First-principles data

Compound & Space group & Theory & Crystallographic density D$_{x}$ [g/cm³] & Average nearest-neighbour interatomic distance [angstrom] & Cell length a [angstrom] & Mean separation ⟨d⟩ between sulfur and its 6 closest neighbors [angstrom] & Mean separation ⟨d⟩ between selenium and its 6 closest neighbors [angstrom] \\
\hline
Ba4Se3S & Pm-3m & DFT (PBEsol) & 4.930 & 3.254 & 6.508 & 3.254 & 3.254 \\